Simulation summary

At the hybrid DFT (HSE06) level, Si3C (space group P3m1, #156) shows a calculated band gap of 0.0 eV.
At the PET-OMAD-S (machine-learned potential) level, AgAu (space group P-6m2, #187) shows a shear modulus (Hill average) of 36.28 GPa, a Young's modulus (Hill average) of 100.2 GPa, an elastic constant C11 of 192.3 GPa, an elastic constant C12 of 127.1 GPa, an elastic constant C13 of 104.8 GPa and an elastic constant C33 of 203.5 GPa.
At the SCAN level, Al2LaMg (space group P4/mmm, #123) shows a formation energy of -0.3 eV/atom.
According to DFT-PBEsol, LuCsSSe (space group R3m, #160) has a lowest optical phonon at the zone centre (negative if imaginary) of 56.01 cm⁻¹, a mean lattice thermal conductivity at 300 K of 2.897 W/(m K), a lattice thermal conductivity across the c axis at 300 K of 3.405 W/(m K), a lattice thermal conductivity along the c axis at 300 K of 1.880 W/(m K) and a mean lattice thermal conductivity at 300 K with a single isotope of each element of 2.909 W/(m K).
According to hybrid DFT (HSE06), enargite-type Cu3PS4 (-0.8% biaxial strain in the (001) plane) has a calculated smallest direct gap of 2.470 eV.
According to DFT (r2SCAN), IrAsTe (space group Pmn21) (-1% biaxial strain in the (100) plane) (remark: without LO-TO splitting) has a highest zone-center phonon frequency of 275 cm-1.
At the PET-OMAD-S (machine-learned potential) level, HgAg2GeSe2Te2 (space group Fmm2, #42) shows a formation energy of -0.1 eV/atom.
At the hybrid DFT (HSE06) level, GaCu2Si (space group P4/mmm, #123) shows a density of states within about 0.2 eV of the Fermi level of 0.259 states/eV per atom.